Formula & Symmetry & Theory & Result \\
\hline
Mg$_6$PdZn & #139 & r²SCAN & bare intraband plasma frequency ħω_p 6.90 eV; lowest bare plasma energy over all polarisations 6.28 eV; lowest-energy plasmon 11.47 eV; localized surface plasmon resonance quality factor −ε$_1$/ε$_2$ at 633 nm 1.3; α$_s$ (opaque sample) 19 %; visible transmittance T$_{vis}$ at a film thickness of 10 nm 19 % \\
Ta2Ga & I4/mcm & r²SCAN & bare intraband plasma frequency ħω_p 3.98 eV; lowest bare plasma energy over all polarisations 3.26 eV; lowest-energy plasmon 19.50 eV; α$_s$ (opaque sample) 46 %; visible transmittance T$_{vis}$ at a film thickness of 10 nm 20 %; hyperbolic bandwidth 0.00 eV \\
Cs$_2$Ag$_2$Br$_5$ & #123 & r²SCAN+rVV10 & bare intraband plasma frequency ħω_p 2.20 eV; lowest bare plasma energy over all polarisations 0.15 eV; lowest-energy plasmon 1.73 eV; above-plasmon transparency window width 0.00 eV; α$_s$ (opaque sample) 79 %; visible transmittance T$_{vis}$ at a film thickness of 10 nm 95 % \\
Y$_2$Ir$_5$Zn$_5$ & #47 & r²SCAN & bare intraband plasma frequency ħω_p 4.41 eV; lowest bare plasma energy over all polarisations 2.81 eV; lowest-energy plasmon 14.66 eV; localized surface plasmon resonance quality factor −ε$_1$/ε$_2$ at 633 nm 0.41; α$_s$ (opaque sample) 36 %; visible transmittance T$_{vis}$ at a film thickness of 10 nm 26 % \\
MgGa$_4$ & #74 & r²SCAN & bare intraband plasma frequency ħω_p 8.87 eV; lowest bare plasma energy over all polarisations 8.75 eV; lowest-energy plasmon 13.66 eV; localized surface plasmon resonance quality factor −ε$_1$/ε$_2$ at 633 nm 1.7; α$_s$ (opaque sample) 12 %; visible transmittance T$_{vis}$ at a film thickness of 10 nm 10 % \\
Mg$_4$AuIn$_2$ & #139 & r²SCAN & bare intraband plasma frequency ħω_p 6.89 eV; lowest bare plasma energy over all polarisations 5.51 eV; lowest-energy plasmon 10.84 eV; localized surface plasmon resonance quality factor −ε$_1$/ε$_2$ at 633 nm 1.3; α$_s$ (opaque sample) 20 %; visible transmittance T$_{vis}$ at a film thickness of 10 nm 20 % \\
AgAuZn & P63/mmc & r²SCAN & bare intraband plasma frequency ħω_p 8.64 eV; lowest bare plasma energy over all polarisations 8.04 eV; localized surface plasmon resonance quality factor −ε$_1$/ε$_2$ at 633 nm 2.4; α$_s$ (opaque sample) 15 %; visible transmittance T$_{vis}$ at a film thickness of 10 nm 36 %; hyperbolic bandwidth 0.00 eV \\
Mg$_6$Au$_5$As & #71 & r²SCAN & bare intraband plasma frequency ħω_p 5.87 eV; lowest bare plasma energy over all polarisations 5.43 eV; lowest-energy plasmon 9.59 eV; localized surface plasmon resonance quality factor −ε$_1$/ε$_2$ at 633 nm 1.3; α$_s$ (opaque sample) 20 %; visible transmittance T$_{vis}$ at a film thickness of 10 nm 23 % \\
Ni2PtCu2Zn2 & C2/m & r²SCAN & bare intraband plasma frequency ħω_p 5.25 eV; lowest bare plasma energy over all polarisations 5.17 eV; localized surface plasmon resonance quality factor −ε$_1$/ε$_2$ at 633 nm 0.41; α$_s$ (opaque sample) 33 %; visible transmittance T$_{vis}$ at a film thickness of 10 nm 23 %; hyperbolic bandwidth 0.00 eV \\
Zr$_3$Pt$_2$Ga$_4$ & #12 & r²SCAN & bare intraband plasma frequency ħω_p 2.62 eV; lowest bare plasma energy over all polarisations 1.98 eV; lowest-energy plasmon 16.22 eV; α$_s$ (opaque sample) 45 %; visible transmittance T$_{vis}$ at a film thickness of 10 nm 23 %; hyperbolic bandwidth 0.00 eV \\
TaSi & #71 & r²SCAN & bare intraband plasma frequency ħω_p 2.21 eV; lowest bare plasma energy over all polarisations 2.11 eV; lowest-energy plasmon 20.67 eV; α$_s$ (opaque sample) 47 %; visible transmittance T$_{vis}$ at a film thickness of 10 nm 23 %; hyperbolic bandwidth 0.00 eV \\
Ni$_3$Pt$_2$Zn$_4$ & #12 & r²SCAN & bare intraband plasma frequency ħω_p 5.11 eV; lowest bare plasma energy over all polarisations 4.69 eV; lowest-energy plasmon 15.03 eV; localized surface plasmon resonance quality factor −ε$_1$/ε$_2$ at 633 nm 0.53; α$_s$ (opaque sample) 34 %; visible transmittance T$_{vis}$ at a film thickness of 10 nm 28 % \\